Simulation summary

At the r²SCAN+rVV10 level, an O atom (in CHO2; bonded to C, and to In of the surface; one of 2 alike) of reacted HCOOH (split into CHO2 (on In) and H (on O)) on surface-fluorinated bixbyite In$_2$O$_3$(111) (3.4 F_br/nm²) (adsorbed at an areal density of 0.56/nm²) (remark: other products may be lower) shows a bond length O-C of 1.25 Å, a bond length O-In (to the surface) of 2.21 Å and a height above the adsorbate-free surface's top heavy atom of 0.4 Å.
According to harmonic transition-state theory on optB88-vdW//rev-vdW-DF2, the reaction MoH2(cyclo[CCHCHCHCH])(Cp)* → MoH2(Cp)* + cyclo[CCHCHCHCH]* on Mo/Si-terminated tetragonal MoSi2(110) (remark: the same calculation in rev-vdW-DF2 missed its lab check on barriers; an adsorbate's ring lies on the surface, and has nearly left its metal) has a log10 of the forward rate constant in s⁻¹ (200 °C) of -3.0, a log10 of the forward rate constant in s⁻¹ (300 °C) of -0.1 and a log10 of the forward rate constant in s⁻¹ (400 °C) of 2.0.